Simulation summary

ordered Cd<sub>0.5</sub>Mg<sub>0.25</sub>Zn<sub>0.25</sub>Se<sub>0.25</sub>Te<sub>0.75</sub> (space group Pmm2) (2 + 2 superlattice) was studied in PET-OMat-S (machine-learned potential), where its atomic volume equals 32.3 Å3/atom.

Within PET-OMat-S+D3(BJ) (machine-learned potential), a two-dimensional (2D) nanosheet of BiAsSe<sub>2</sub>Te (two layers, turned 180°, Te over Bi) is found to have a binding energy per unit area between the two layers of 0.371 J/m2.